According to r²SCAN, AlTcGe [I4mm] has a calculated minimum direct band gap of 1.05 eV.

At the HSE level, Hf2GeN2I4 [Pm] shows a calculated minimum direct band gap of 2.42 eV.

According to HSE, braggite Pt3PdS4 has a calculated minimum direct band gap of 1.33 eV.

At the HSE level, Sc3La5O12 [P-1] shows a calculated minimum direct band gap of 5.68 eV.

At the r²SCAN level, Mg3Al2Si6O18 [Cccm] shows a calculated minimum direct band gap of 5.16 eV.

At the HSE level, Ga3CuP2S2 [P-4m2] shows a calculated minimum direct band gap of 1.92 eV.

At the HSE level, RaCO3 [P63mc] shows a calculated minimum direct band gap of 5.95 eV.

At the HSE level, BiYPbSe4 [P2/m] shows a calculated minimum direct band gap of 0.93 eV.